Simulation summary

[mBJ] In2AlGaO6 (Cm), +1.5% biaxial strain in the (001) plane: computed bandgap = 3.98 eV
[PBE0] cubic PbTiO3 (Pm-3m), started as Pm-3m: computed bandgap = 3.43 eV